Formula, Space group, System, Method, Remark, Result
(100)-oriented Fe₃Mn surface, I4/mmm, 5.1 Å film, GGA-PBEsol, doubtful, calculated E_g 0.0 eV
ordered Sc₃Ga₀.₂₅Al₀.₇₅, P4/mmm, "neutral missing scandium atom (VSc) (site 5 of 5), 32-atom cell, from the pure elements", GGA-PBEsol, -, formation energy E_f 1.7 eV
Sn₄S₇O, R3m, -, GGA-PBEsol, doubtful, mean electronic dielectric constant ε_∞ 7.098; n_∞ (orientational average) 2.664
AlRh₅Ti₄, P4/mmm, -, GGA-PBEsol, -, average volume per atom 14 Å^3/atom
(100)-oriented CdPb₂S₃ surface, Immm, 4.0 Å film, r2SCAN meta-GGA, -, surface energy σ 0.3 J m-2
Co₆LiGe₆, P3̄1m, "antimony dopant on a germanium site (SbGe) (site 3 of 3), 1 in 18", r2SCAN meta-GGA, -, unit-cell parameter a 5.029 Å; c 7.569 Å; average distance from the dopant site to its 8 nearest neighbors 2.633 Å; change in average atomic volume 1.084 %
(010)-oriented VNaCs₂O₄ surface, P2₁/m, 12.3 Å film, r2SCAN meta-GGA, -, ionisation energy 5.3 eV
Ge₅Si, P2₁/m, -, GGA-PBEsol, -, bulk modulus B 73 GPa
LaIrZn, Pnma, "neutral La vacancy, 24-atom cell", HSE06 hybrid DFT, -, density of states N(E) averaged over approximately E_F ± 0.4 eV 0.361 states/eV per atom
Al₃CuCo, R3m, -, r2SCAN meta-GGA, doubtful, lowest ω_opt(Γ) (< 0 if imaginary) 95.92 cm-1
AlSiCN, P3m1, "tin dopant on a silicon site (SnSi), 1 in 18", HSE06 hybrid DFT, -, ΔE_sub 3.4 eV
Mg3CdZn2O6, Pmm2, "Hg substituting for Zn (site 1 of 2), 1 in 8", HSE06 hybrid DFT, -, ΔE_sub 3.0 eV
Ag₂CoSc₃, Cmmm, "neutral missing silver atom (VAg) (next to 6 Ag and 8 Sc), 36-atom cell", GGA-PBEsol, -, density of states N(E) averaged over approximately E_F ± 0.4 eV 0.808 states/eV per atom
(112̄0)-oriented Sn₂GeSe₃ surface, P3m1, 6.2 Å film, HSE06 hybrid DFT, -, electron affinity 3.9 eV
Be₂SiCN₄, I4̄, -, PET-OMAD-S+D3(BJ) (machine-learned potential), -, average volume per atom 7 Å^3/atom
(101̄0)-oriented Hf₆Si₂P surface, P6̄2m, 6.2 Å film, r2SCAN meta-GGA, -, surface energy σ 2.4 J m-2
HPbOI, C2/m, "sheet, 3 layers", DFT-LDA, -, cleavage energy E_cl 0.5 J m-2
(100)-oriented Ni₂ZrSi₂ surface, I4/mmm, 7.5 Å film, r2SCAN meta-GGA, -, surface energy σ 2.4 J m-2
(112̄0)-oriented HfTe surface, P6̄m2, 9.2 Å film, HSEsol, -, workfunction 3.7 eV
CdSnS2, P63mc, "(11-20) surface, 4.0 Å film", DFT-LDA, -, ionisation energy 5.4 eV
AuRhV₃, I4mm, "silver dopant on a rhodium site (Ag(Rh)), 1 in 5", GGA-PBEsol, -, density of states N(E) averaged over approximately E_F ± 0.4 eV 0.884 states/eV per atom
YbVO4, I41/amd, "(100) surface, 7.0 Å film", GGA-PBEsol, 4f moments left out, magnetic moment 0.0 μB per atom
(112̄0)-oriented Al₄NiYGe₂ surface, R3̄m, 8.1 Å film, HSE06 hybrid DFT, -, workfunction 4.2 eV
(100)-oriented ruthenium dioxide surface, P4₂/mnm, 4.5 Å film, GGA-PBEsol, -, density of states N(E) averaged over approximately E_F ± 0.2 eV 0.937 states/eV per atom